First-principles data

Calculations on NiFe2I8 (C2/m, monoclinic) with r2SCAN+U+rVV10 yield a highest spin moment in any atom-centred sphere of 3.78 μ_B. With r2SCAN+rVV10, we obtain for AcOI (P4/nmm, tetragonal) an Ac-site Vzz of 26.4 ×10²¹ V/m², an electric field gradient asymmetry η at the actinium nucleus of 0.00, an O-site Vzz of 0.31 ×10²¹ V/m², an electric field gradient asymmetry η at the oxygen nucleus of 0.00, an O NQCC (absolute value) of 0.191 MHz and a highest nuclear quadrupole resonance frequency of oxygen of 0.057 MHz. Calculations on C10H12Br7Mo3S8 (P-1, triclinic) with r2SCAN+rVV10 yield a mean Bader charge on molybdenum atoms of 0.95 e, a mean Bader charge on carbon atoms of -0.25 e, a mean Bader charge on hydrogen atoms of 0.08 e, a mean Bader charge on sulfur atoms of 0.30 e and a mean Bader charge on bromine atoms of -0.52 e. With r2SCAN+rVV10, we obtain for CsTl2SbCl6 (R3, rhombohedral) a basal-plane hole effective mass of 1.5 m₀ and an effective mass of holes in the c direction of 22 m₀. With r2SCAN+rVV10, we obtain for PtAu2F6 (P21/c, monoclinic) an average volume per atom of 14 A^3/atom. With r2SCAN, we obtain for K2CdPb (Cmcm, orthorhombic) a CBM effective mass of 0.49 m₀. With r2SCAN, we obtain for Cr2Ru2N (R-3m) a mean Bader charge on chromium atoms of 1.05 e, a mean Bader charge on ruthenium atoms of -0.30 e and a mean Bader charge on nitrogen atoms of -1.49 e. With r2SCAN+rVV10, we obtain for C13H12BrF3O2 (P21) a C 2p PDOS per atom integrated over occupied states of 2.7, an occupied C 2p band center relative to the valence band maximum of -5.12 eV, a H 1s PDOS per atom integrated over occupied states of 0.6, an occupied H 1s band center relative to the valence band maximum of -5.69 eV, an O 2p PDOS per atom integrated over occupied states of 4.6 and an occupied O 2p band center relative to the valence band maximum of -4.16 eV. With r2SCAN, we obtain for Sc3Pd2In (P4/mmm, tetragonal) a real relative permittivity (n² − k²) at 633 nm of -3.1 and an imaginary dielectric function ε2(633 nm) of 13. With r2SCAN, we obtain for Sc6RuPd (I4/mmm) a density of electronic states at εF of 0.67 per eV per atom. With r2SCAN, we obtain for SnV4S8 (F-43m, cubic) a highest spin moment in any atom-centred sphere of 1.45 μ_B and an energy of the lowest competing magnetic order relative to the lowest altermagnetic order of -11 meV per magnetic atom. Calculations on GdScGe (I4/mmm, tetragonal) with r2SCAN yield a 5d-projected local density of states at the Fermi level per eV per gadolinium atom of 0.40, a 4f-projected local density of states at the Fermi level per eV per gadolinium atom of 0.005, a 3d-projected local density of states at the Fermi level per eV per scandium atom of 0.72, a 4s-projected local density of states at the Fermi level per eV per germanium atom of 0.004 and a 4p-projected local density of states at the Fermi level per eV per germanium atom of 0.086.